DFT results

r²SCAN gives a neutral vacancy on the P sublattice (V_P) (site 1 of 4) in monoclinic Ga₄BNP₄ (Cm) (30-atom host supercell) a net spin moment of the cell of 1 μB and a largest spin moment on one atom of 0.174 μB. r²SCAN predicts that the (311) facet of CaF2-type nickel disilicide (film 19.5 angstroms in thickness) has a mean distance to the nearest neighbour of 2.296 Å, a distance between the film's outermost nuclei of 18.44 Å and a shortest distance between two atoms of 2.232 Å. AM05 predicts that monoclinic Ti-V-Pd compound TiVPd₄ (C2/m) has a density of states within about 0.4 eV of the Fermi level of 0.867 states/eV per atom. r²SCAN gives TiMoC (I41md) a lattice constant a of 4.248 Å, a lattice constant c of 8.578 Å, a density of 6.686 g/cm³, a mean distance to the nearest neighbour of 2.039 Å and a shortest distance between two atoms of 2.031 Å. HSE gives a neutral Pt interstitial (Ptᵢ) in rhombohedral Y₈Pt₃PSe₄ (R3̄m) (32-atom host supercell, chemical potentials taken from the elemental phases) (remark: doubtful: it includes the strain energy of another functional's geometry) a formation energy of 0.65 eV. r2SCAN+rVV10 predicts that substitutional Co on the Fe site (Co_Fe) in tetragonal iron platinum nickel nitride (Fe₂PtNiN) (P4/mmm) (on 1 of 12 sublattice sites) (remark: doubtful: it includes the strain energy of another functional's geometry) has a substitution energy of 0.36 eV. GGA-PBEsol gives Na2Li2NpO5 (Cm) a longitudinal speed of sound in a polycrystal of 4.493 km/s, a transverse speed of sound in a polycrystal of 2.556 km/s and an elastic Debye temperature of 374.1 K. r²SCAN predicts that neutral In on the Sn site (In_Sn) in orthorhombic Ni-In-Sn compound Ni₈InSn₂ (Immm) (33-atom host supercell, chemical potentials taken from the elemental phases) has a formation energy of 0.35 eV. GGA-PBEsol predicts that substitutional Ca on the Sr site (Ca_Sr) in tetragonal strontium palladium indium silicide (SrPd₂InSi) (P4/nmm) (25% Ca doping) has a density of states within about 0.4 eV of the Fermi level of 0.523 states/eV per atom. r2SCAN-L predicts that substitutional Ru on the Zr site (Ru_Zr) in monoclinic zirconium dioxide (P2₁/c) (on 1 of 8 sublattice sites) (remark: doubtful: it includes the strain energy of another functional's geometry) has a substitution energy of 8.66 eV. r2SCAN+SOC gives the (010) facet of orthorhombic Cd₂ZnS₂Te (Imm2) (film 8.4 angstroms in thickness) (remark: doubtful: it includes the strain energy of another functional's geometry) a surface energy of 0.39 J/m². r²SCAN gives a (110) thin film of Nb-Mo compound NbMo (t ≈ 9 Å, outermost Nb atoms replaced with W) (remark: doubtful) a density of states within about 0.2 eV of the Fermi level of 0.615 states/eV per atom. HSE gives orthorhombic magnesium cadmium mercury sulfide (MgCdHgS₃) (Imm2) a mean electron effective mass of 0.18 electron masses. GGA-PBEsol predicts that the (101̄0) facet of hexagonal Au-Bi compound AuBi (P6₃/mmc) (film 7.9 angstroms in thickness) has a surface energy of 0.51 J/m². GGA-PBEsol gives orthorhombic platinum telluride (PtTe₅) (Cmmm) a formation energy of -0.15 eV per atom. TM predicts that alpha-PbO2 (Pbcn) has a calculated gap between filled and empty levels of 0.000 eV.